1. CaCrAlO₄ (space group Pnma), random mixed crystal: r²SCAN+U average sphere-integrated spin moment magnitude per Cr atom 2.42 μ_B
2. Mg0.25Mn0.75Se (space group F-43m), random alloy: r²SCAN+rVV10 average sphere-integrated spin moment magnitude per Mn atom 4.24 μ_B
3. (V₀.₆₂₅Mn₀.₃₇₅)₂O₅ (space group Pmmn), random mixed crystal: r²SCAN+rVV10 average sphere-integrated spin moment magnitude per Mn atom 1.48 μ_B
4. NbFe0.25Rh0.75P (space group Pnma), random alloy: r²SCAN average sphere-integrated spin moment magnitude per Fe atom 1.56 μ_B
5. CuB0.25Fe0.75S2 (space group I-42d), random alloy: r²SCAN average sphere-integrated spin moment magnitude per Fe atom 3.33 μ_B